ZnAg3 [Pmmm] by DFT-PBEsol -> compression modulus 116 GPa
monoclinic Ta₂Nb₂Pt [Cm] by OFR2 -> formation energy -0.28 eV atom⁻¹
monoclinic Cs₄SiCN₄ [C2/m] by PET-MAD-S 1.6 (machine-learned potential) -> compression modulus 20 GPa
orthorhombic Al₂PAsO₈ [Cmmm], applied [001]–[100] shear of +3.6% by DFT (LDA) -> frequency of the lowest Γ-point optical mode (negative values denote imaginary frequencies) 177.9 1/cm